Computed values

BeZnO₂ (110) in I4̄2d, slab thickness = 4.6 Å / GGA-PBE / electron affinity (EA): 3.52 eV
PbSnS₂ (101̄0) in R3̄m, slab thickness = 7.1 Å / HSE06@PBE / electron affinity (EA): 4.02 eV
GeSi₂C₂Sn (112̄0) in P3m1, slab thickness = 5.2 Å / GGA-PBEsol / electron affinity (EA): 4.49 eV
β-Si₃N₄ (0001) in P6₃/m, slab thickness = 7.3 Å / PBE0@PBE / electron affinity (EA): 3.04 eV; vs measured: Si3N4 (amorphous): electron affinity = 2.1 eV